| Formula | Space group | Case | Functional | Remark | Result |
|---|---|---|---|---|---|
| the gas-phase dissociative electron attachment e⁻ + PF2Cl → PF2 + Cl⁻ | - | - | ωB97M-V//ωB97X-D3(BJ) | not checked against measurements | thermochemical onset at 0 K 0.16 eV |
| CoSi2 | Fm-3m | Cu diffusing by the vacancy mechanism, on the Co sublattice, in a pair with one Co vacancy | optB86b-vdW on r2SCAN geometries | not checked against measurements | solute–vacancy binding enthalpy at 0 K (positive when the pair is bound) -0.02 eV |
| MoO2Cl2 adsorbed on bare Ni(111) | - | coverage 1.20 per nm², intact | rev-vdW-DF2 | the same calculation in r2SCAN+rVV10 missed its lab check; at best metastable, as a reacted form is lower in r2SCAN+rVV10 | binding energy to the surface (negative if bound) -1.78 eV |
| Al replacing Zr in the TiN(001)/m-ZrO2(010)/TiN(001) stack with 5.5 additional O per square nanometre | - | 8.4 angstrom from the electrode's outer atomic plane at interface no. 1, inside monoclinic ZrO2, bonding partners 7 O, 9.2×10¹³ per square centimetre | DFT (r2SCAN) | one site in one model; not checked against measurements | formation energy with E_F pinned to the electrode's Fermi level, against fcc Al and hcp Zr 2.84 eV |
| bare Pt(111) | - | reaction Hf(NMe2)4 → C8H23HfN4* + H* (by C-H scission; Hf(NMe2)4 = tetrakis(dimethylamido)hafnium) at a full inhibitor layer of (dimethylamino)trimethylsilane (bound by SiMe3(NMe2) → SiC5H14N* + ½ H2; 1.8 per nm²), 1.67 nm² cell | optB88-vdW//r2SCAN+rVV10 | not checked against measurements; from a constrained structure, not a true saddle | transition-state energy referenced to the reactants at infinite separation -0.10 eV; E_TS − E_IS, with the adsorbed state as initial state (IS) 0.85 eV; ΔE_TS = E_TS(with inhibitor) − E_TS(without inhibitor), best site on each surface 2.81 eV |
| gas-phase reaction SiH3(NiPr2) → SiH3 + NiPr2 | - | - | a collision-limit estimate on CCSD(T)//PBE0-D3(BJ) | not checked against measurements | log10 k_∞ (s⁻¹), upper bound, 200 °C -21.4; log10 k_∞ (s⁻¹), upper bound, 300 °C -14.4; log10 k_∞ (s⁻¹), upper bound, 400 °C -9.5 |
| B3-type Al0.83Sc0.17N with In at 4.17% cation-site occupancy | - | zero pressure, one Al38Sc8In2N48 SQS | r2SCAN+rVV10 | not checked against measurements | unit-cell parameter a 4.473 Å |
| fcc Ir | Fm-3m | interstitial N (N_i) diffusion, path: the lowest for long-range travel | DFT (PBEsol) | - | migration barrier 2.12 eV |
| am-In2O3 | - | O atom (bonded to 3 In; 2.52 Å from the defect) at an O vacancy holding one H (charge +1; as H on metal; the missing O was bonded to 4 In; nearest metals In at 1.8 Å, In at 2.6 Å, In at 2.6 Å, In at 3.6 Å and In at 3.6 Å) | HSE06 on r2SCAN geometries | such values missed their lab check; a learned potential made the glass; includes a lasting rearrangement of the glass | C_Q(¹⁷O) 3.61 MHz |
| Mn at the Σ3 (111)[1-10] symmetric tilt grain boundary in bcc Mo | - | substituting for Mo, 5.82 solute atoms per nm² | r2SCAN + Landauer transport | this method missed its lab check on pure metals' clean boundaries; the functionals differ widely on the added resistance; what a magnetic solute adds depends strongly on the functional; the functionals differ on the solute's moment; may not be converged | spin-up specific resistance 1.67 fΩ m²; specific resistance of the spin-down channel 1.89 fΩ m² |
| gas-phase reaction Mo(CO)3 → Mo(CO)2 + CO | - | - | a collision-limit estimate on ωB97M(2)//PBE0-D3(BJ) | not checked against measurements | log10 k_∞ (s⁻¹), upper bound, 200 °C -9.3; log10 k_∞ (s⁻¹), upper bound, 300 °C -4.4; log10 k_∞ (s⁻¹), upper bound, 400 °C -0.9 |
| amorphous SiO2 with 4.1×10¹⁴ OH/cm² | - | reaction [C2H3O2]* + CoCp2 → C5H5* + [C2H3O2]Co(C5H5) (CoCp2 = bis(cyclopentadienyl)cobalt) at a full inhibitor layer of acetic acid (bound by AcOH + OH* → C2H3O2* + H2O; 3.4 per nm²), 1.45 nm² periodic slab, gas held at 10 Pa | transition-state theory on optB88-vdW//r2SCAN+rVV10 | not checked against measurements; a higher saddle may lie on the way; from a constrained structure, not a true saddle; one patch of a glass that a learned potential made; the slab has a lower form; with estimated vibrations | log10(k/s⁻¹) from the adsorbed state at 250 °C -2.8 |
| fluorinated (10-10) facet of wurtzite-phase ZnO carrying 11.9 F per square nanometre | - | ligand transfer F* + HCl → Cl* + HF, which hands Cl to a top Zn atom (originally bonded to 4 F and 1 O), simulation cell with a 1.34 nm² cross-section parallel to the surface | r2SCAN+rVV10 | the surface is metastable, as it has a lower form | Bader atomic charge of the reacting fluorine atom in the transition-state structure -0.73 e; Bader atomic charge of the reacting hydrogen atom in the transition-state structure 0.51 e; Bader atomic charge of the reacting chlorine atom in the transition-state structure -0.50 e |
| surface reaction SiClN(C(CH3)(NCH(CH3)2))(CH(CH3)2)(ads) → SiN(C(CH3)(NCH(CH3)2))(CH(CH3)2)(ads) + Cl(ads) on δ-Ni2Si(100) with Ni termination (lattice parameters b < a < c) | - | - | harmonic transition-state theory on RPBE//rev-vdW-DF2 | the surface itself rearranges | log10 of the site-normalized backward rate constant in s⁻¹ at unit coverages, 300 °C 5.0 |
| the gas-phase dissociative ionization e⁻ + HfCp2(OH)2 → HfCp2(OH)⁺ + OH + 2 e⁻ | - | - | r2SCAN-D4//ωB97X-D3(BJ) | not checked against measurements | thermochemical onset at 0 K 10.34 eV |
| W | Im-3m | under equibiaxial tensile strain in the (110) plane, relaxed along the normal | DFT (r2SCAN) | past the first instability in r2SCAN | stored elastic energy when biaxially strained by 10% 391.3 meV/atom; stored elastic energy when biaxially strained by 12% 510.4 meV/atom; stored elastic energy when biaxially strained by 14% 622.3 meV/atom |
| wurtzite-phase Al0.67Sc0.33N(0001) layer between two aluminum (111) contacts held at the same potential | - | 12 cation layers thick, ordered alloy with zigzag minority-cation chains, fcc Al strained to match the film, abrupt interfaces, single domain, layers numbered from the interface the polarization points away from | r2SCAN+rVV10 | not checked against measurements; an electrode reconstructed | mean QTAIM charge of the cations in cation plane 1 2.22 e; mean QTAIM charge of the cations in cation plane 2 2.23 e; mean QTAIM charge of the cations in cation plane 3 2.22 e; mean QTAIM charge of the cations in cation plane 4 2.23 e; mean QTAIM charge of the cations in cation plane 5 2.23 e; mean QTAIM charge of the cations in cation plane 6 2.23 e |
| ordered Hf0.5Zr0.5O2 | Pc | F–Mg defect pair (FO–MgHf), polar orthorhombic phase, Hf and Zr in alternate (001) planes, charge -1, on the O site with 2 Hf at 2.04 to 2.13 Å and 1 Zr at 2.17 Å, atom: Hf with 6 O at 2.02 to 2.23 Å and 1 F at 2.25 Å, 2.3 Å from the defect | HSE06 ΔSCF on r2SCAN geometries | such values missed their lab check, which had only other elements; the frozen core may make Hf's shifts 10 to 20% too large | Hf 4f BE shift vs. pristine crystal 0.10 eV |
| monoclinic Ga2O3 | - | gallium–oxygen divacancy (VGa–VO), charge -1, on the Ga site with 4 O at 1.84 to 1.87 Å, the Ga site with 4 O at 1.84 to 1.87 Å, the O site with 3 Ga at 1.84 to 1.94 Å and the Ga site with 4 O at 1.84 to 1.87 Å, atom: Ga with 6 O at 1.93 to 2.03 Å, part of the defect | PBEsol ΔSCF on r2SCAN geometries | such values missed their lab check, which had only other elements | Ga 2p core-level shift with respect to the site-averaged pristine bulk value -0.62 eV |
| MoP | P-6m2 | freestanding 0.48-nm-thick (0001)-oriented thin film, 3 atomic layers, symmetric P termination | PBEsol on rescaled r2SCAN geometries | not checked against measurements | excess energy with respect to bulk at 0 K with black P as the reference for surplus atoms 0.659 eV/atom; excess energy normalized to nominal surface area (T = 0 K, μ of extra atoms taken from black P) 1.77 J/m^2 |
| Si(100)-p(2×2) (clean, buckled dimers) | - | band of the antisymmetric C-H stretch of CH3 bonded to N (the lower in wavenumber of 2 such; 2 modes per cell) at the reacting site after the step SiMe3(NMe2) → SiMe3* + NMe2*, cell covering 1.2 square nanometres | DFT (PBEsol) | not checked against measurements; the product may have lower forms | out-of-plane IR intensity per cell 20 km/mol |
| the aqueous reaction H2O2 + Ge(OH)(GeH3)3 → H2O + Ge(OH)(GeH3)2(OGeH3) | - | undissociated molecules at 1 mol/L in pure water, no explicit solvent | PBE0-D3(BJ)/SMD//B3LYP-D4 | checked against only a few measurements | ΔG_rxn at 25 °C -346.2 kJ mol⁻¹ |
| the gas-phase dissociation PH2(OSiMe3) → PH(OSiMe3) + H | - | - | r2SCAN-D4//ωB97X-D3(BJ) | not checked against measurements | dissociation energy at 0 K 3.10 eV |
| bare Al(111) slab | - | surface Al atom (bonded to 9 Al, and to Cl of the adsorbate; 0.2 Å above the adsorbate-free surface's top heavy atom; one of 2 alike) beside intact adsorbed AlCl3, adsorbate coverage of 0.91 per nm² | r2SCAN+rVV10 | - | min. Al-Al bond distance 2.81 Å; Al-Al bond length (max) 2.98 Å; surface–adsorbate Al–Cl bond length 2.53 Å |